Formula, Space group, Functional, Result
As2 La1 Mg2, P-3m1, HSE06, mean density of states in a window of roughly ±0.2 eV centred on E_F 0.284 states/eV per atom
Al2 Co1, I4/mmm, r2SCAN, mean density of states in a window of roughly ±0.2 eV centred on E_F 0.506 states/eV per atom; mean magnitude of the group velocity on the Fermi surface 3.083 10⁵ m/s; Voigt–Reuss–Hill shear modulus 74.14 GPa; VRH Young's modulus 192.5 GPa; elastic stiffness constant C11 193.9 GPa; elastic stiffness constant C12 165.8 GPa